Calculated properties

* bare, unpassivated (-111) surface of the monoclinic polymorph of HfO₂, Cl atom (in Cl3Ge; bonded to Ge, and to Hf of the surface; one of 2 alike) of reacted GeCl4 (split into Cl3Ge (on Hf and O) and Cl (on Hf)), adsorption density 0.76 nm⁻²: HSE06 ΔSCF on r2SCAN+rVV10 geometries (remark: not checked against measurements; other products may be lower) chemical shift ΔE_b of the chlorine 2p3/2 binding energy relative to chlorine bonded to germanium in GeCl₄ vapour -0.93 eV
* silicon (100) surface in the 2×1 reconstruction with one hydrogen atom bonded to each dimer atom, Cl atom (bonded to Si of the surface) of adsorbed atomic Cl, adsorption density 0.85 nm⁻²: HSE06 ΔSCF on r2SCAN+rVV10 geometries (remark: not checked against measurements; a bond of the surface opens) chemical shift ΔE_b of the chlorine 2p3/2 binding energy relative to chlorine bonded to hydrogen in HCl vapour -3.47 eV
* fluorinated wurtzite ZnO(10-10), with 11.9 F per nm², Cl atom (in BCl2; bonded to B; one of 2 alike) of reacted BCl3 (split into BCl2 (on O) and Cl (on Zn)), coverage 0.75 per nm²: PBEsol ΔSCF on r2SCAN+rVV10 geometries (remark: not checked against measurements; the surface is metastable, as it has a lower form; other products may be lower) chemical shift ΔE_b of the chlorine 2p3/2 binding energy relative to chlorine bonded to boron in BCl₃ vapour -0.65 eV
* W(110), with half a layer of O in threefold hollows (2×1), Cl atom (bonded to 3 W of the surface) of reacted SiMe3Cl (split into C3H9Si (on O) and Cl (on W)), coverage 0.88 per nm²: PBEsol ΔSCF on r2SCAN+rVV10 geometries (remark: not checked against measurements; other products may be lower) core-level Cl 2p3/2 binding-energy shift (relative to Cl bonded to Si in gaseous SiMe3Cl, after adding the adsorbate-free surface's work function) -0.89 eV